TaNb2Sb (space group Ama2) / r²SCAN / theoretical bandgap: 0.0 eV
Ge₃N₄ (space group I4̄3d), O replacing N (ON), sublattice concentration 1/16 / GGA-PBEsol / length of lattice vector a: 6.853 Å / mean distance between the dopant and its 3 nearest neighbours: 1.932 Å / per-atom volume change ΔV/V_0: 1.789 %
MgCdTe₂ (space group R3m), Ga replacing Cd (GaCd), sublattice concentration 1/7 / r²SCAN (remark: doubtful: the moment doesn't fit the electron count, so bands are partly filled on this k-mesh) / theoretical largest E_g near the Fermi energy: 1.212 eV / theoretical gap between the highest occupied and lowest unoccupied levels: 0.000 eV
SrEuSiGe3 (space group Imm2) / PET-OMat-S (machine-learned potential) / compression modulus: 48 GPa
CoNiAl₂ (space group C2/m), with +0.5% equibiaxial strain applied parallel to (001) / GGA-PBEsol / DOS within ~0.4 eV of E_F: 0.566 states/eV per atom
zinc-blende GaSb, neutral Ga vacancy (VGa), supercell of 32 atoms, under gallium-rich conditions / GGA-PBEsol (remark: doubtful) / ΔE_f: 1.4 eV
Si₃Ge₂Sn (112̄0) surface (space group P3m1), 6.0 Å film with H-terminated surfaces / LDA (remark: doubtful: it includes the strain energy of another functional's geometry) / surface formation energy with respect to the bulk and H₂ molecules: 0.033 J/m^2
Ti2PtNiSi2 (space group Pmc21) / LDA / theoretical bandgap: 0.0 eV
Sb₆SSe₂Te₆ (space group Cm), freestanding sheet, 2 layers thick / PBE+D3(BJ) / theoretical minimum direct band gap: 0.405 eV
TeO₃ (100) surface (space group Pnma), d_slab = 10.6 Å / SevenNet-l3i5 (machine-learned potential) / surface formation energy: 0.9 J/m^2
Fe₂PCl, Si replacing P (SiP) in a sheet, dopant: Si, 11.1% / LDA (remark: doubtful) / work function φ: 5.5 eV
Li₃FeF₆ (space group P3̄1m), Ni replacing Li (NiLi) (site 2 of 2), sublattice concentration 1/9 / LDA / length of lattice vector a: 4.798 Å / c-axis lattice parameter: 4.813 Å / mean distance between the dopant and its 6 nearest neighbours: 1.929 Å / per-atom volume change ΔV/V_0: 3.103 %
CoNiCdGe (space group P4mm) / GGA-PBEsol / frequency of the lowest Γ-point optical mode (negative values denote imaginary frequencies): 98.00 cm^-1
scheelite-type ZrGeO₄ (001) surface, d_slab = 10.5 Å / HSE06@PBE / conduction band minimum below the vacuum level: 2.9 eV
Al4SiO8 (space group C2/m), (001) surface, 7.4 Å film / GGA-PBEsol / VBM depth below vacuum: 6.6 eV
Mg₃Sb₂P₄ (space group P4̄3m) / r²SCAN / DOS within ~0.4 eV of E_F: 0.225 states/eV per atom